First-principles data

AlZr2 (space group I4/mcm)
functional: DFT-HSE06
remark: not checked against measurements
AFS (sum of spin-up and spin-down): 21.9 Å⁻²
mean Fermi velocity vF: 4.45 ×10⁵ m/s
g(EF), electronic density of states per atom at the Fermi level: 0.724 states/(eV atom)

bare (100) face of germanium (asymmetric dimers, p(2×2) periodicity) versus noncrystalline SiO2 carrying 4.1 OH groups per square nanometre, initial uptake of SiHCl3 with no inhibitor, precursor gas at 10 Pa
functional: transition-state theory on HSE06-D3(BJ)//r²SCAN+rVV10 (no better than guessing on published processes)
remark: r2SCAN+rVV10 missed its lab check on sticking probabilities; first steps on ideal surfaces, not a film's selectivity; one patch of a glass that a learned potential made; the limits are for a further step that takes 1 s or no time; the slab has a lower form; this approach missed its lab check on selectivity
lower limit of the log10 uptake rate ratio (bare Ge/SiO2) at 500 °C: 2.4
lower limit of the log10 uptake rate ratio (bare Ge/SiO2) at 600 °C: 0.9
upper limit of the log10 uptake rate ratio, bare Ge vs. SiO2, at 500 °C: 3.7
upper limit of the log10 uptake rate ratio, bare Ge vs. SiO2, at 600 °C: 3.5